First-principles data

1. LuYGe2 (space group Pbcm, orthorhombic), superlattice with 2/2 periodicity: HSE DOS near EF (about ±0.4 eV) 0.384 states/eV per atom
2. Ti2Sb (space group P63/mmc): r2SCAN-L DOS near EF (about ±0.4 eV) 1.109 states/eV per atom
3. LuY (space group P-3m1, trigonal), superlattice with 2/2 periodicity: WC DOS near EF (about ±0.4 eV) 1.633 states/eV per atom
4. SnPd2CaSi (space group I4mm, tetragonal): optB88-vdW DOS near EF (about ±0.4 eV) 0.508 states/eV per atom
5. RuBC (space group Pmm2, orthorhombic), superlattice with 1/1 periodicity: r²SCAN DOS near EF (about ±0.4 eV) 0.642 states/eV per atom
6. Al2PtPdY4 (space group Pmm2, orthorhombic), superlattice with 1/1 periodicity: HSE DOS near EF (about ±0.4 eV) 0.688 states/eV per atom
7. Co2IrW (space group Amm2, orthorhombic): GGA-PBEsol DOS near EF (about ±0.4 eV) 0.789 states/eV per atom, spin polarisation near the Fermi level 0.10 %, maximum local spin moment 0.477 μ_B
8. Sc2CuAl3 (space group P3m1): revTPSS DOS near EF (about ±0.4 eV) 0.580 states/eV per atom
9. Mn2WCrTi2 (space group P4mm, tetragonal), superlattice with 1/1 periodicity: DFT-LDA DOS near EF (about ±0.4 eV) 0.632 states/eV per atom
10. CoSr2Ge (space group R3m, rhombohedral): GGA-PBEsol DOS near EF (about ±0.4 eV) 1.025 states/eV per atom
11. ordered Zr0.5Ti0.5MnCo (space group Imm2, orthorhombic), superlattice with 1/1 periodicity: GGA-PBEsol DOS near EF (about ±0.4 eV) 1.226 states/eV per atom, spin polarisation near the Fermi level -4.09 %, Voigt–Reuss–Hill shear modulus 79.08 GPa, Hill Young's modulus EH 209.7 GPa, ω_max(Γ) of the simulation cell 338.4 cm^-1, maximum local spin moment 0.712 μ_B
12. AlPd2Nb (space group P6_3/mmc, hexagonal): r²SCAN DOS near EF (about ±0.4 eV) 0.570 states/eV per atom
13. AlTi2HfN (space group Cmcm, orthorhombic): r2SCAN+SOC DOS near EF (about ±0.4 eV) 0.516 states/eV per atom
14. Y10BC (space group P2/m), 1 + 1 superlattice: BLYP DOS near EF (about ±0.4 eV) 1.409 states/eV per atom
15. Ta5Cu (space group P4/mmm): HSE DOS near EF (about ±0.4 eV) 0.850 states/eV per atom
16. HfZrGe2 (space group Pmc21), 2 + 2 superlattice: optB88-vdW DOS near EF (about ±0.4 eV) 0.312 states/eV per atom
17. Ti6AlSn (space group P-6m2), 1 + 1 superlattice: GGA-PBEsol DOS near EF (about ±0.4 eV) 1.106 states/eV per atom
18. ordered Cd0.5Hg0.5Se0.5S0.5 (space group R3m, rhombohedral), superlattice with 1/1 periodicity: r2SCAN+rVV10 DOS near EF (about ±0.4 eV) 0.365 states/eV per atom
19. RhIrMoTa (space group Pmmm, orthorhombic): HSE DOS near EF (about ±0.4 eV) 0.571 states/eV per atom
20. Sn4S5Se2Te (space group P3m1): vdW-DF-cx DOS near EF (about ±0.4 eV) 0.157 states/eV per atom
21. MnP-type IrSi (space group Pnma, orthorhombic): SCAN DOS near EF (about ±0.4 eV) 0.378 states/eV per atom
22. MnCoFe2 (space group P4/mmm), 1 + 1 superlattice: DFT-LDA DOS near EF (about ±0.4 eV) 1.327 states/eV per atom, spin polarisation near the Fermi level 2.13 %, maximum local spin moment 2.139 μ_B
23. CoMnN2 (space group P-4m2, tetragonal), superlattice with 1/1 periodicity: optB86b-vdW DOS near EF (about ±0.4 eV) 0.805 states/eV per atom
24. ordered Ta0.5Nb0.5RuCoAl (space group P-4m2, tetragonal), superlattice with 1/1 periodicity: SOGGA DOS near EF (about ±0.4 eV) 0.610 states/eV per atom, spin polarisation near the Fermi level 41.33 %, maximum local spin moment 0.807 μ_B
25. PtFe2Ta (space group P4/mmm, tetragonal): r2SCAN+SOC DOS near EF (about ±0.4 eV) 0.532 states/eV per atom, maximum local spin moment 1.993 μ_B, max. abs. orbital moment on a single atom 0.045 μ_B
26. In2Mg4Rh3Pt3 (space group P4/mmm, tetragonal), superlattice with 1/1 periodicity: rMS-RPBEl (remark: doubtful) DOS near EF (about ±0.4 eV) 0.259 states/eV per atom
27. Sn2Au (space group Fm-3m, cubic): GGA-PBEsol DOS near EF (about ±0.4 eV) 0.492 states/eV per atom
28. W2TiN (space group P4/nmm, tetragonal): HSE (remark: doubtful: the cell isn't fully relaxed) DOS near EF (about ±0.4 eV) 0.466 states/eV per atom
29. PuGaSn (space group P6/mmm), 1 + 1 superlattice: GGA-PBEsol DOS near EF (about ±0.4 eV) 1.865 states/eV per atom, spin polarisation near the Fermi level 72.80 %, maximum local spin moment 5.328 μ_B
30. W2RuAg (space group P4/mmm): v2-sregTM DOS near EF (about ±0.4 eV) 0.642 states/eV per atom
31. SnRh3 (space group Pm-3m, cubic): LAK DOS near EF (about ±0.4 eV) 0.907 states/eV per atom
32. Zn2PtPdO4 (space group R-3m, rhombohedral), superlattice with 1/1 periodicity: r²SCAN DOS near EF (about ±0.4 eV) 0.601 states/eV per atom